Simulation summary

Formula & Symmetry & Case & Functional & Remark & ⁷⁵As NQCC [MHz] & Voronoi atomic spin population ρ [electrons] \\
\hline
gallium arsenide & - & carbon replacing arsenic next to a vacancy on the arsenic sublattice, charge +1, spin 1/2, about Cs symmetry, nucleus: As with 4 Ga at 2.44 to 2.47 Å, 2.44 Å from the atom with the most spin & r2SCAN on HSE06 geometries & this charge is never the stable one & 26.9 & 0.042 \\
rutile GeO2 & P42/mnm & As on Ge's site next to As on Ge's site, charge +1, spin 1/2, about C2v symmetry, nucleus: As with 6 O at 1.81 to 1.87 Å, part of the defect, 2.95 Å from the atom with the most spin & DD-PBE0 on HSE06 geometries & this charge is never the stable one & 42.0 & 0.016 \\